Crystal  Case  Functional  Remark  Result
methylated a-SiO2 slab modeling SiOCH, bearing 2.8 Si-CH3 groups and 1.4 OH groups per nm²  reaction O-H* + TiI4 → O-TiI3* + HI, 1.45 nm² cell, gas at 10 Pa  transition-state theory on optB88-vdW//r2SCAN+rVV10  r2SCAN+rVV10 missed its lab check on sticking probabilities; one patch of a glass that a learned potential made; the slab may have a lower form  Arrhenius activation energy referenced to the adsorbed state at 250 °C 0.36 eV; log10 of the forward rate constant from the adsorbed state (s⁻¹) at 250 °C 8.9; log10 of the reverse rate constant in s⁻¹ at 250 °C 6.2; log10 of the fraction of impinging molecules that react at 250 °C -1.9
amorphous Si3N4 with surface densities of 4.3 NH2 and 4.3 NH per nm²  reaction [C5H9O2]* + HfCp(NMe2)3 → NMe2* + [C5H9O2]Hf(C5H5)(NMe2)2 (HfCp(NMe2)3 = (cyclopentadienyl)tris(dimethylamido)hafnium) at a full inhibitor layer of pivalic acid (bound by tBuCOOH + NH2* → C5H9O2* + NH3; 3.4 per nm²), 1.16 nm² cell, gas at 10 Pa  transition-state theory on optB88-vdW//r2SCAN+rVV10  not checked against measurements; from a constrained structure, not a true saddle; its edge-sharing tetrahedra may be unusually reactive; one patch of a glass that a learned potential made; other bonds change too; the slab has a lower form; with estimated vibrations  Arrhenius activation energy referenced to the adsorbed state at 250 °C 6.65 eV; log10 of the forward rate constant from the adsorbed state (s⁻¹) at 250 °C -53.1; log10 of the fraction of impinging molecules that react at 250 °C -63.7